First-principles data

Q: What does revTPSS give for Ca2 Ir1 Rh3 (#166)?
A: The average DOS within approximately ±0.4 eV of the Fermi level is 1.015 states/eV per atom.